compound; case; functional; remark; result
reaction Ru(cymene)(chd)* → Ru(cymene)* + chd* on Ru(0001) precovered with 5.7 NH per nm²; 1.59 nm² cell, chd: 1,3-cyclohexadiene, cymene: p-cymene; RPBE//rev-vdW-DF2; "the barrier may be too high, as the path starts above the reactants' lowest state; the reactant is unbound in this method, so this means little"; activation barrier from the adsorbed reactant 3.42 eV
reaction AlCpI2* → AlI2* + (Cp)* on Al/Cu-terminated η2-CuAl(001) (axes b < c < a); -; rev-vdW-DF2; "this method missed its lab check; an adsorbate's ring lies on the surface, and has nearly left its metal"; activation barrier from the adsorbed reactant 0.96 eV
the reaction CH3C(CH)NH2* → CH2C(CH)NH2* + H* on Al/Cu-terminated θ-CuAl2(101); -; RPBE//rev-vdW-DF2; -; activation barrier from the adsorbed reactant 1.26 eV
the reaction Al(N(CH3)2)3F* → Al(N(CH3)2)2F* + N(CH3)2* on Al/Ru-terminated RuAl(110); -; rev-vdW-DF2; this method missed its lab check; activation barrier from the adsorbed reactant 0.22 eV
reaction Ta(NH2)(Cp)* → TaCp(NH)* + H* on N-terminated ε-TaN(10-11); -; r2SCAN+rVV10//rev-vdW-DF2; "the same calculation in rev-vdW-DF2 missed its lab check; the barrier may be too low, as DFT didn't follow the whole path"; activation barrier from the adsorbed reactant 0.50 eV
SiH4* dissociation into SiH3* and H* on Si-terminated Mo3Si(110) with 7.4 preadsorbed Br atoms per nm²; cell cross-section 1.35 nm^2; rev-vdW-DF2; this method missed its lab check on clean surfaces' barriers; "activation barrier from the adsorbed reactant 0.68 eV; energy of the transition state relative to the gas-phase reactant 0.50 eV"
surface reaction HfH(NH)Cl_ads → HfH(NH)_ads + Cl_ads on HfN(100), Hf/N termination; -; RPBE//rev-vdW-DF2; -; activation barrier from the adsorbed reactant 0.98 eV
H atom transfer from adsorbed CH3CH(CH2)CH3 to the Al-terminated Ni2Al3(10-11) surface, leaving CH3C(CH2)CH3*; -; rev-vdW-DF2; "this method missed its lab check; the barrier may be too low, as DFT didn't follow the whole path"; activation barrier from the adsorbed reactant 0.89 eV
SiH2Cl2* → SiHCl2* + H* elementary reaction on Si-terminated PtSi ((011) facet, axes b < a < c) with an Si precoverage of 15.8 per nm²; cell cross-section 1.58 nm^2; RPBE//rev-vdW-DF2; "the search may have missed a lower arrangement of the layer; the reactant is unbound in this method, so this means little"; activation barrier from the adsorbed reactant 0.67 eV
reaction AlH3(N(CH3)3)* → AlH2(N(CH3)3)* + H* on Al/Ir-terminated IrAl(110) precovered with 6.8 Cl per nm²; cell cross-section 1.02 nm^2; optB88-vdW//rev-vdW-DF2; "the same calculation in rev-vdW-DF2 missed its lab check on clean surfaces' barriers; it may split as it lands; the saddle has no imaginary mode on a rigid slab"; activation barrier from the adsorbed reactant 0.08 eV
the reaction HCOOH* → CHOH* + O* on Rh(111) precovered with 1.9 (EtCp) per nm²; 1.57 nm² cell; optB88-vdW//rev-vdW-DF2; the same calculation in rev-vdW-DF2 missed its lab check on clean surfaces' barriers; "activation barrier from the adsorbed reactant 0.88 eV; reverse activation barrier from the separately adsorbed products 0.61 eV"
the reaction CCHCHCHCCHCHC* → CCHCHCCCHCHC* + H* on Pt(111); -; rev-vdW-DF2; this method missed its lab check; activation barrier from the adsorbed reactant 0.72 eV